First-principles data

r²SCAN+rVV10 gives Pa3TeBr7 (#156) a m* of holes parallel to the (001) plane of 14 m_e and a mh* along c of 35 m_e.
r²SCAN+U predicts that TiVO4 (C2221) has a mh* along c of 0.78 m_e, a hole effective mass along the a axis of 1.4 m_e and a hole effective mass along [010] of 4.1 m_e.
r²SCAN+U+rVV10 gives KNaCoCl4 (#11) a hole effective mass along [010] of 10 m_e, a hole effective mass mh* at 2° from [100] of 24 m_e and a hole effective mass at 2 degrees from the direction perpendicular to the ab plane of 34 m_e.
r²SCAN+rVV10 gives In2GaI8 (#12) a hole effective mass along [010] of 2.5 m_e, a mh* at 4° from [101] of 9.9 m_e and a hole eff. mass (20° from c) of 30 m_e.
r2SCAN gives TlAgSe (#62) a hole effective mass along [010] of 0.61 m_e, a mh* along c of 0.71 m_e and a hole effective mass along the a axis of 0.79 m_e.
r²SCAN+rVV10 gives CsLaZnSe3 (#63) a hole effective mass along the a axis of 0.44 m_e, a hole effective mass along [010] of 4.1 m_e and a mh* along c of 16 m_e.
r2SCAN gives HP2-SiS2 (#14) a hole effective mass along [010] of 2.9 m_e, a hole eff. mass (18° from c) of 3.3 m_e and a hole effective mass at 18° from the normal to the bc plane of 11 m_e.
r2SCAN gives K3NbO(HF2)F5 (#15) a hole effective mass along [010] of 11 m_e and a mh* at 15° from [10−1] of 46 m_e.